Relaxed structures from a DFT study of interstitial H near the interface of amorphous Al2O3 on ZnO(11-20)

They can include metastable forms and reference structures, such as a clean host or a free molecule. Learned potentials proposed many of the starting structures, and made any amorphous part.

A periodic cell (Al50HO139Zn64, net moment 1 μB), relaxed in HSE06:
254
Lattice="11.2082 0 0 0 10.4233 0 0 0 24.4161" pbc="T T T"
Zn 7.537 2.707 0.244
O 3.951 7.168 0.495
O 9.672 1.746 0.575
Zn 3.843 5.163 0.6
O 7.559 10.046 0.577
Zn 9.553 10.21 0.574
O 1.869 4.638 0.737
O 7.561 4.606 0.715
O 3.784 2.09 0.824
Zn 1.862 2.63 0.772
O 9.477 7.292 0.815
Zn 2.001 7.926 0.76
Zn 7.634 7.928 0.798
O 2.006 9.823 0.809
Zn 3.751 0.08 0.907
Zn 9.317 5.256 0.906
O 6.718 2.089 2.197
Zn 10.348 2.535 2.249
Zn 4.832 7.819 2.246
Zn 6.727 0.136 2.287
O 4.729 4.659 2.28
Zn 6.642 5.21 2.258
O 6.687 7.214 2.342
O 4.871 9.81 2.326
O 10.383 9.786 2.331
Zn 1.035 10.418 2.346
O 1.042 1.986 2.378
Zn 4.877 2.69 2.382
O 10.406 4.537 2.357
O 1.125 7.194 2.417
Zn 10.478 7.829 2.412
Zn 1.036 5.24 2.456
O 3.905 1.984 3.942
O 9.477 1.978 3.924
Zn 7.613 2.634 3.857
O 7.585 4.609 3.925
O 3.912 7.221 3.897
O 7.611 9.807 3.893
Zn 2.025 2.588 3.977
O 2.019 4.571 3.998
Zn 3.873 5.242 3.95
Zn 9.461 5.183 3.987
O 9.491 7.167 3.985
Zn 2.045 7.85 4.013
Zn 7.622 7.819 3.958
O 2.026 9.822 3.98
Zn 3.904 10.42 3.951
Zn 9.479 10.421 3.953
O 6.712 1.976 5.516
Zn 10.427 2.579 5.546
Zn 4.837 7.81 5.548
Zn 6.71 10.416 5.539
O 1.094 1.968 5.599
Zn 4.843 2.602 5.563
O 4.813 4.586 5.558
O 10.427 4.561 5.587
Zn 1.085 5.192 5.622
Zn 6.688 5.205 5.555
O 1.102 7.175 5.613
O 6.702 7.186 5.585
Zn 10.435 7.795 5.593
O 4.84 9.788 5.557
O 10.424 9.779 5.572
Zn 1.084 10.411 5.595
Zn 7.654 2.567 7.144
O 9.523 1.938 7.186
O 3.916 1.959 7.178
Zn 2.042 2.578 7.215
O 7.635 4.549 7.155
O 2.029 4.558 7.23
Zn 3.895 5.187 7.197
Zn 9.508 5.163 7.226
O 9.511 7.147 7.209
O 3.911 7.168 7.174
Zn 2.039 7.788 7.234
Zn 7.645 7.786 7.206
O 2.033 9.769 7.198
O 7.644 9.764 7.152
Zn 3.903 10.399 7.173
Zn 9.513 10.379 7.222
O 6.747 1.926 8.783
Zn 10.465 2.531 8.808
Zn 4.882 2.57 8.782
O 10.444 4.512 8.839
O 4.832 4.552 8.817
Zn 6.705 5.165 8.771
O 6.723 7.145 8.844
Zn 4.854 7.782 8.793
Zn 10.463 7.758 8.815
O 10.449 9.738 8.844
O 4.853 9.759 8.772
Zn 1.101 10.386 8.821
Zn 6.729 10.365 8.793
O 1.141 1.947 8.858
Zn 1.104 5.144 8.872
O 1.125 7.13 8.864
O 7.644 4.503 10.346
O 9.573 1.843 10.437
O 3.984 1.95 10.406
Zn 7.711 2.522 10.383
O 3.95 7.132 10.416
O 9.546 7.079 10.415
O 2.043 9.725 10.395
O 7.684 9.693 10.367
Zn 3.9 10.385 10.377
Zn 2.113 2.557 10.47
O 2.033 4.548 10.5
Zn 9.523 5.084 10.495
Zn 3.909 5.151 10.452
Zn 7.682 7.724 10.459
Zn 2.082 7.758 10.457
Zn 9.558 10.269 10.542
O 4.917 9.738 11.934
Zn 10.616 2.377 12.009
Zn 6.782 5.093 12.036
O 1.295 1.801 12.125
O 6.787 1.841 12.054
Zn 4.881 2.516 12.083
O 10.515 4.351 12.078
O 4.872 4.535 12.114
Zn 10.441 7.623 12.078
Zn 4.867 7.743 12.062
Zn 1.185 10.249 12.128
Zn 6.807 10.23 12.072
Zn 1.147 5.107 12.232
O 6.731 7.087 12.22
O 1.191 7.177 12.221
O 10.509 9.609 12.199
O 8.004 4.125 13.138
O 9.21 6.504 13.198
O 8.066 9.264 13.197
O 2.645 9.436 13.206
O 9.304 1.533 13.422
O 3.722 1.609 13.375
Al 7.759 2.444 13.44
O 2.457 4.173 13.408
O 3.699 6.801 13.36
Al 4.145 10.326 13.513
Al 9.651 4.822 13.64
Al 3.977 5.06 13.638
Al 7.848 7.56 13.577
Al 2.26 7.786 13.558
Al 2.167 2.394 13.712
Al 9.595 9.941 13.899
O 0.225 5.546 14.335
O 0.582 2.863 14.362
H 5.69 5.699 14.542
O 5.521 9.986 14.474
O 11.098 0.268 14.607
O 6.814 1.978 14.841
Al 10.397 1.95 14.843
O 4.91 4.123 14.843
O 9.966 8.339 14.812
O 9.527 3.708 15.069
Al 11.158 7.065 15.144
O 1.368 8.121 15.085
Al 1.301 4.338 15.276
O 7.56 7.348 15.337
Al 6.799 0.242 15.387
O 8.565 10.36 15.529
O 2.424 0.362 15.73
O 2.807 5.546 15.653
Al 0.988 9.856 15.702
O 2.509 2.992 15.82
Al 6.176 3.171 15.992
Al 3.784 4.131 16.29
O 6.864 4.822 16.262
O 5.001 7.706 16.343
Al 9.008 7.843 16.264
Al 6.337 6.521 16.377
O 10.136 1.834 16.603
O 10.314 6.673 16.632
Al 9.982 3.593 16.77
O 0.366 4.391 16.843
Al 3.158 1.498 16.864
O 4.661 2.662 16.941
Al 3.473 6.738 16.967
O 6.352 0.061 17.074
Al 9.466 0.203 17.087
O 11.091 9.738 17.201
O 7.283 2.733 17.384
O 4.535 5.347 17.478
Al 5.035 9.117 17.62
O 1.751 6.792 17.699
O 8.726 8.783 17.7
O 3.947 0.06 17.847
Al 7.425 4.583 17.926
Al 0.195 5.907 17.964
O 7.197 6.561 17.986
O 9.197 4.433 18.137
Al 7.039 1.24 18.239
O 3.872 7.893 18.398
O 2.16 1.594 18.451
O 8.693 0.732 18.623
O 2.786 4.142 18.893
Al 7.587 8.062 18.858
Al 11.097 9.034 18.851
Al 4.507 4.488 19.047
Al 1.334 3.043 19.125
O 10.711 7.306 19.118
Al 2.35 7.644 19.122
O 6.147 9.085 19.137
Al 2.84 0.124 19.184
O 6.262 4.167 19.239
O 1.631 9.238 19.284
O 10.877 2.384 19.369
O 0.392 4.743 19.381
Al 9.977 3.947 19.726
O 6.302 1.461 19.921
Al 9.696 1.263 20.085
O 10.396 9.949 20.193
O 8.655 2.778 20.301
Al 5.732 10.242 20.433
Al 6.981 3.124 20.508
O 2.182 6.641 20.474
O 8.158 7.711 20.482
Al 9.81 6.956 20.627
O 3.928 10.295 20.642
Al 2.336 4.809 20.674
O 4.197 4.735 20.788
O 1.765 3.051 20.893
O 9.486 5.229 20.888
O 6.888 4.367 21.798
O 11.037 7.626 21.757
O 6.65 9.64 21.82
Al 10.887 9.934 21.95
O 1.394 0.156 22.017
O 10.149 1.177 21.965
Al 5.3 5.071 22.099
O 5.469 6.83 22.135
Al 1.611 7.104 22.124
Al 7.108 7.774 22.096
Al 1.657 1.956 22.205
Al 3.152 10.107 22.318
O 1.843 5.289 22.363
Al 8.663 4.939 22.479
O 2.947 8.271 22.514
O 3.314 1.566 22.705
O 8.483 6.78 22.768
O 8.806 3.311 23.104
Al 10.131 2.269 23.364
Al 4.588 7.918 23.387
O 10.172 9.225 23.424
O 0.688 2.728 23.502
O 4.641 4.16 23.492
Al 10.23 7.367 23.531
O 6.133 1.564 23.621
O 10.321 5.33 23.579
O 4.526 9.803 23.555
Al 6.369 10.153 23.586
Al 4.565 2.385 23.655
Al 0.86 5.13 23.77
O 6.397 8.242 23.783
O 0.884 7.011 23.897

A periodic cell (Al50HO139Zn64, charge -1), relaxed in HSE06:
254
Lattice="11.2082 0 0 0 10.4233 0 0 0 24.4161" pbc="T T T"
Zn 7.523 2.679 0.246
O 3.954 7.141 0.501
O 9.662 1.706 0.596
Zn 3.843 5.136 0.603
O 7.55 10.018 0.573
Zn 9.545 10.175 0.572
O 7.55 4.574 0.736
O 3.778 2.06 0.824
Zn 1.857 2.598 0.777
O 1.871 4.613 0.753
O 9.475 7.259 0.824
Zn 2.005 7.908 0.761
Zn 7.635 7.897 0.79
O 2.001 9.802 0.823
Zn 3.749 0.05 0.893
Zn 9.308 5.22 0.899
O 6.707 2.072 2.199
Zn 4.827 7.807 2.246
Zn 6.72 0.119 2.276
Zn 10.34 2.521 2.25
O 4.72 4.644 2.292
Zn 6.632 5.198 2.267
O 6.682 7.201 2.339
O 4.862 9.797 2.328
O 10.377 9.765 2.335
Zn 1.025 10.405 2.35
O 1.034 1.972 2.39
Zn 4.867 2.675 2.378
O 10.399 4.522 2.365
O 1.125 7.179 2.421
Zn 10.477 7.81 2.413
Zn 1.028 5.225 2.462
O 3.897 1.983 3.945
O 9.464 1.974 3.924
Zn 7.602 2.63 3.855
O 7.575 4.605 3.934
O 3.906 7.219 3.897
Zn 7.618 7.82 3.949
O 7.601 9.807 3.891
Zn 3.896 10.418 3.949
Zn 9.47 10.418 3.947
Zn 2.018 2.587 3.978
O 2.012 4.569 4.009
Zn 3.864 5.24 3.959
Zn 9.449 5.181 3.986
O 9.485 7.165 3.988
Zn 2.04 7.847 4.014
O 2.019 9.819 3.983
Zn 6.698 0.004 5.536
O 6.699 1.986 5.513
Zn 10.413 2.589 5.541
Zn 4.829 7.819 5.549
O 1.078 1.975 5.592
Zn 4.832 2.612 5.566
O 4.8 4.595 5.57
O 10.415 4.57 5.589
Zn 1.073 5.202 5.629
Zn 6.676 5.215 5.561
O 1.094 7.183 5.613
O 6.693 7.195 5.569
Zn 10.428 7.803 5.596
O 4.829 9.798 5.558
O 10.413 9.786 5.568
Zn 1.073 10.418 5.593
Zn 7.635 2.586 7.147
O 7.629 9.787 7.149
O 3.902 1.976 7.178
O 9.503 1.953 7.172
Zn 2.031 2.598 7.199
O 2.017 4.576 7.234
O 7.62 4.566 7.16
Zn 3.885 5.207 7.216
Zn 9.49 5.185 7.227
O 3.901 7.186 7.168
O 9.503 7.167 7.211
Zn 2.031 7.804 7.237
Zn 7.636 7.808 7.188
O 2.025 9.784 7.191
Zn 3.895 10.415 7.181
Zn 9.498 10.395 7.215
O 1.115 1.966 8.824
O 6.725 1.952 8.778
Zn 4.865 2.599 8.79
Zn 10.441 2.559 8.791
O 10.434 4.536 8.83
O 4.809 4.578 8.836
Zn 6.684 5.194 8.783
O 6.708 7.173 8.799
Zn 4.839 7.804 8.8
Zn 10.454 7.779 8.83
O 4.836 9.784 8.78
O 10.438 9.761 8.828
Zn 1.091 10.405 8.814
Zn 6.711 10.392 8.799
Zn 1.094 5.173 8.882
O 1.112 7.154 8.855
O 7.622 4.535 10.347
O 9.533 1.876 10.406
O 3.969 1.984 10.411
Zn 2.106 2.602 10.405
Zn 7.664 2.561 10.4
O 9.556 7.103 10.429
O 3.912 7.153 10.397
Zn 7.689 7.757 10.415
O 2.029 9.748 10.383
O 7.675 9.732 10.362
Zn 3.889 10.414 10.402
O 2.015 4.582 10.509
Zn 9.495 5.117 10.481
Zn 3.905 5.174 10.509
Zn 2.048 7.776 10.471
Zn 9.538 10.303 10.517
O 4.896 9.754 11.947
O 1.231 1.818 12.021
O 6.766 1.82 12.05
Zn 10.559 2.428 11.961
O 6.742 7.184 12.045
Zn 4.866 7.746 12.041
Zn 4.885 2.569 12.106
O 10.496 4.398 12.066
Zn 6.776 5.178 12.083
Zn 1.144 10.243 12.109
Zn 6.799 10.194 12.095
O 4.883 4.573 12.151
O 1.155 7.228 12.23
Zn 10.343 7.62 12.174
O 10.458 9.627 12.162
Zn 1.14 5.163 12.273
O 7.994 4.08 13.075
O 2.609 9.467 13.193
O 3.678 1.613 13.325
O 9.074 6.52 13.268
O 3.704 6.817 13.33
O 7.997 9.275 13.331
O 9.314 1.517 13.418
Al 7.754 2.411 13.424
O 2.494 4.176 13.372
Al 2.131 2.424 13.501
Al 2.277 7.802 13.55
Al 4.118 10.34 13.534
Al 9.589 4.853 13.605
Al 4 5.089 13.746
Al 7.617 7.504 13.697
Al 9.632 9.936 13.862
O 0.652 2.877 14.336
O 0.265 5.566 14.3
H 6.283 6.432 14.254
O 5.486 9.98 14.499
O 11.143 0.314 14.56
O 10.155 8.389 14.709
Al 10.45 1.991 14.792
O 4.919 4.038 14.846
O 6.894 1.893 14.855
O 9.536 3.719 14.995
Al 0.031 7.068 15.148
O 1.469 8.115 15.117
Al 1.345 4.332 15.286
Al 6.855 0.128 15.372
O 7.741 7.645 15.532
O 2.912 5.535 15.553
O 2.46 0.365 15.744
Al 1.028 9.861 15.652
O 8.67 10.241 15.659
Al 6.185 3.156 15.935
O 2.44 3.048 16.054
O 6.886 4.837 16.209
Al 6.495 6.586 16.202
Al 3.829 4.075 16.288
Al 9.22 8.193 16.275
O 5.048 7.647 16.369
O 10.195 1.936 16.557
O 10.397 6.834 16.648
Al 9.934 3.683 16.705
O 0.293 4.483 16.757
Al 3.161 1.498 16.902
O 4.697 2.587 16.93
Al 3.53 6.691 16.967
Al 9.578 0.39 17.107
O 11.078 9.761 17.135
O 6.397 10.41 17.066
O 7.281 2.738 17.352
O 4.468 5.257 17.524
Al 5.045 9.061 17.621
O 1.79 6.681 17.668
O 3.973 0.023 17.866
Al 7.374 4.628 17.901
Al 0.196 5.894 17.942
O 7.168 6.526 17.98
O 8.963 8.728 17.959
O 9.16 4.427 18.125
Al 7.025 1.233 18.189
O 3.829 7.884 18.393
O 2.154 1.526 18.499
O 8.704 0.781 18.593
Al 10.886 8.954 18.778
Al 7.616 7.983 18.866
O 2.777 4.058 18.996
Al 4.489 4.427 19.076
Al 2.281 7.593 19.084
O 6.171 9.016 19.132
Al 2.798 0.01 19.151
Al 1.329 2.975 19.17
O 6.252 4.132 19.24
O 10.766 7.204 19.165
O 1.525 9.175 19.217
O 0.371 4.664 19.319
O 10.868 2.316 19.382
Al 9.968 3.897 19.691
O 6.303 1.415 19.895
Al 9.681 1.224 20.11
O 10.34 9.9 20.206
O 8.655 2.741 20.326
Al 5.723 10.188 20.396
Al 6.978 3.083 20.483
O 2.173 6.594 20.464
O 8.16 7.624 20.507
Al 9.826 6.883 20.637
O 3.913 10.217 20.627
Al 2.351 4.757 20.705
O 4.208 4.684 20.828
O 9.511 5.162 20.902
O 1.7 3.025 20.955
O 6.898 4.312 21.801
O 11.03 7.58 21.777
O 6.637 9.599 21.805
Al 10.873 9.879 21.94
O 1.388 0.089 22.022
O 10.151 1.134 21.988
Al 5.318 5.024 22.117
Al 1.615 7.072 22.11
Al 7.115 7.723 22.092
Al 1.637 1.887 22.224
O 5.477 6.78 22.151
Al 3.155 10.056 22.296
O 1.864 5.268 22.39
Al 8.661 4.884 22.47
O 2.954 8.224 22.518
O 3.311 1.516 22.699
O 8.476 6.717 22.794
O 8.813 3.276 23.141
Al 10.134 2.222 23.386
Al 4.593 7.879 23.384
O 10.153 9.183 23.426
O 0.69 2.64 23.543
O 4.654 4.119 23.514
Al 10.225 7.327 23.536
O 6.126 1.527 23.621
O 10.337 5.293 23.597
O 4.524 9.764 23.555
Al 6.365 10.116 23.569
Al 4.556 2.344 23.651
Al 0.873 5.135 23.792
O 6.403 8.211 23.777
O 0.886 6.996 23.909
